{"compound": "ZrRhZn", "space_group": "Cmcm", "method": "r2SCAN", "energy of formation [eV per atom]": -0.73}